DFT results

Within PBE+rVV10L, Ti₃InO₆ (R3, No. 146) (remark: doubtful: it includes the strain energy of another functional's geometry) is found to have a formation energy referenced to the R3̄c phases of In₂O₃ and Ti₂O₃ of 92.14 meV/atom.